Simulation summary

Zr5Te4 (space group I4/m), Sc substituting for Zr (12-fold site), 1 in 15
functional: r2SCAN meta-GGA
near-Fermi-level density of states (DOS, window half-width ≈ 0.4 eV): 0.683 states/eV per atom

Zr3Te (space group P4/mmm), P substituting for Te, 1 in 8
functional: DFT (PBEsol)
near-Fermi-level density of states (DOS, window half-width ≈ 0.4 eV): 0.898 states/eV per atom

PtNi3 (space group Cmmm, no. 65), Ga at the Pt position, substitution level 1/8
functional: r2SCAN meta-GGA
near-Fermi-level density of states (DOS, window half-width ≈ 0.4 eV): 1.033 states/eV per atom
electron spin polarization in an energy window around EF: -68.71 %
net magnetic moment of the simulation cell (spin only): 20.29 μ_B
largest atomic spin magnetic moment: 0.878 μ_B

Ta2Nb3C4 (space group C2/m, no. 12)
functional: r2SCAN meta-GGA
near-Fermi-level density of states (DOS, window half-width ≈ 0.4 eV): 0.313 states/eV per atom